{"formula": "gamma′-Ni3Al", "sg": "#221", "case": "(001)-plane biaxial strain: -1%", "lab value": "unstrained Ni3Al (Cu3Au type, Pm-3m): band gap 0 eV (a metal, no gap)", "xc": "HSE06", "theoretical bandgap [eV]": 0.00}
{"formula": "MgSnZn2O4", "sg": "#25", "xc": "HSE06", "theoretical minimum direct energy gap [eV]": 2.238}
{"formula": "Ir2CuZn5", "sg": "#139", "xc": "r²SCAN", "theoretical bandgap [eV]": 0.00}
{"formula": "Y3InS6", "sg": "Cmc21", "case": "-1.5% uniaxial strain along [100]", "xc": "r²SCAN", "average volume per atom [Å^3/atom]": 23.4}
{"formula": "MgPt2Al", "sg": "P4/mmm", "case": "-0.5% uniaxial strain along [001]", "xc": "LAK", "average volume per atom [Å^3/atom]": 15.2}
{"formula": "NaLiRu2O6", "sg": "C2", "xc": "r²SCAN", "power reflection coefficient at 589 nm [%]": 19.65, "RI at 589 nm": 2.108, "k (589 nm)": 0.913, "RI at 193 nm": 2.434, "k (193 nm)": 1.478}
{"formula": "PuSi3", "sg": "#221", "xc": "LDA", "remark": "not the ground state; doubtful", "density of states within about 0.2 eV of the Fermi energy [states/eV per atom]": 1.671}
{"formula": "ZnTiBr6", "sg": "#225", "xc": "PBEsol+U", "me* [m0]": 0.37}
{"formula": "La4Pb2O", "sg": "#139", "case": "uniaxial strain ∥ [100]: -3.6%, transverse dimensions constant", "xc": "PET-OMat-S (machine-learned potential)", "strain energy [meV per atom]": 12.96, "uniaxial stress σ (positive in tension) [GPa]": -3.986}
{"formula": "HfIrFeB2", "sg": "#119", "xc": "MACE-MPA-0 (machine-learned potential)", "remark": "without LO-TO splitting", "maximum zone-center phonon frequency (no LO-TO splitting) [cm-1]": 487}
{"formula": "LaInSeTe", "sg": "#160", "xc": "BLYP", "elastic stiffness constant C13 [GPa]": 8.81, "elastic stiffness constant C33 [GPa]": 22.94, "elastic stiffness constant C44 [GPa]": 9.28, "ν (Hill average)": 0.235, "longitudinal wave velocity of the polycrystalline aggregate [km s⁻¹]": 2.614, "aggregate shear-wave velocity VS [km s⁻¹]": 1.538}
{"formula": "MgCo2AsP", "sg": "#8", "xc": "r²SCAN", "ρ [g/cc]": 5.973, "avg. NN distance rNN [Å]": 2.325, "a-axis lattice constant [Å]": 9.168, "b [Å]": 5.212, "cell parameter along the c axis [Å]": 9.793, "β (conventional cell) [°]": 117.8}
{"formula": "C2P2Te3", "sg": "#62", "xc": "LDA", "theoretical minimum direct energy gap [eV]": 0.598}
{"formula": "Gd2CrO6", "sg": "I-42m", "case": "on the lattice of Gd2MoO6", "xc": "PBEsol", "maximum site-projected spin moment [μB]": 6.785}
{"formula": "CI3F3Ge", "sg": "#12", "xc": "LDA", "me* [m0]": 1.14}
{"formula": "Fe4IrIn5", "sg": "P4/mmm", "xc": "PBEsol+SOC", "maximum site-projected spin moment [μB]": 2.092, "largest single-atom μ_orb (magnitude) [μB]": 0.108}